Computed values

Task: estimate the RPBE result for Ni15O16 (R-3m) (remark: on (10−14)).
Answer: C_dl (RPBE) 12.2 μF/cm² and DFT-RPBE potential of zero charge (pzc) -0.24 V

Task: estimate the RPBE result for Pb3Er8Bi5Te24 (Cm) (remark: on (001)).
Answer: C_dl (RPBE) 12.3 μF/cm² and DFT-RPBE potential of zero charge (pzc) 0.75 V